Simulation summary

Sc2B3C (Pmm2, orthorhombic) was studied in r2SCAN, where its resistivity–mean free path product along the worst axis equals 14.3 ×10⁻¹⁶ Ω m². Within r2SCAN, Pd8GeBi2 (Immm) is found to have a magnitude of CQ(Bi) of 229 MHz and a highest Bi NQR frequency of 37.8 MHz. Within r2SCAN+rVV10 shifted to the HSE06 gap, Cs2MnAuSe4 (Amm2) is found to have a refractive index n (λ → ∞) of 2.23, an electronic dielectric constant of 4.99, an optical constant n at 589 nm of 2.63, a long-wavelength birefringence of 0.873, a Δn at 589 nm of 1.529 and a direct optical absorption onset E_onset at 1 μm⁻¹ of 2.38 eV. Within r2SCAN, TiMn2 (P63/mmc) (remark: metallic, and in good metals electrons carry most of the heat) is found to have a B/G of 0.94, a longitudinal wave velocity of 5.86 km/s, a sound velocity vT (shear mode) of 3.89 km/s, an average sound velocity of 4.25 km/s, a Debye temperature θD of 523 K and a κph,min of 1.3 W/mK. Within r2SCAN, Cu4Mn3Ge2 (P-62m, hexagonal) is found to have a hyperbolic window width of 0.00 eV and a mean imaginary part of the interband dielectric function from 800 to 2500 nm of 48. La5Sc4In4 (I4/m) was studied in r2SCAN, where its 5s-projected electron count per In site in the occupied bands equals 1.2, its occupied In 5s band center relative to the Fermi level equals -5.42 eV, its 5p-projected electron count per In site in the occupied bands equals 2.6 and its occupied In 5p band center relative to the Fermi level equals -1.24 eV. Pt5Zn2Ga (Pbam) was studied in r2SCAN, where its calculated band-gap energy equals 0.00 eV. InIrBa (C2/m, monoclinic) was studied in r2SCAN, where its Fermi-level DOS including spin-orbit effects equals 0.57 per eV per atom. Sc4Ga3Sn (Imm2) was studied in r2SCAN, where its interband ε2 at 0.5 eV equals 38, its interband ε2 at 0.75 eV equals 24, its interband ε2 at 1 eV equals 20, its interband ε2 at 1.25 eV equals 24, its interband ε2 at 1.5 eV equals 25 and its interband ε2 at 2 eV equals 16. Within r2SCAN, SnInAu2La (P4/nmm, tetragonal) is found to have a mean Bader basin volume V_Bader of La of 24.3 Å³, a mean Bader basin volume V_Bader of Au of 26.5 Å³, a mean Bader basin volume V_Bader of In of 21.5 Å³ and a mean Bader basin volume V_Bader of Sn of 21.9 Å³. Pt3CoY2Ge4 (P-4m2, tetragonal) was studied in r2SCAN, where its density of states at the Fermi level equals 0.44 per eV per atom. Cu3O6S (P2_1, monoclinic) was studied in r2SCAN+U, where its 3d-projected electron count per Cu site in the occupied bands equals 9.2, its centroid of the occupied Cu 3d PDOS (E_VBM = 0) equals -3.55 eV, its 3p-projected electron count per S site in the occupied bands equals 1.2, its centroid of the occupied S 3p PDOS (E_VBM = 0) equals -7.60 eV, its 2p-projected electron count per O site in the occupied bands equals 5.0 and its centroid of the occupied O 2p PDOS (E_VBM = 0) equals -3.92 eV. PtNi4Y (Cmmm, orthorhombic) was studied in r2SCAN (remark: metallic, and in good metals electrons carry most of the heat), where its B/G equals 2.16, its longitudinal wave velocity equals 5.27 km/s, its sound velocity vT (shear mode) equals 2.82 km/s, its average sound velocity equals 3.15 km/s, its Debye temperature θD equals 387 K and its κph,min equals 1.0 W/mK. Within r2SCAN+rVV10, PuLaRb2Se4 (P2/m, monoclinic) is found to have a b-axis electron effective mass of 6.9 m0 and an electron effective mass me* at 3° from a of 9.4 m0. Al2Zn3Ag (Pmc2_1, orthorhombic) was studied in r2SCAN, where its absorption cross section per unit volume of a small sphere in water from 400 to 700 nm equals 4.7 μm²/μm³ and its absorption cross section per unit volume of a small sphere in water from 700 to 1350 nm equals 1.6 μm²/μm³. Within r2SCAN+rVV10, VTlK2Se4 (I-42m, tetragonal) is found to have a CBM effective mass of 1.40 m0.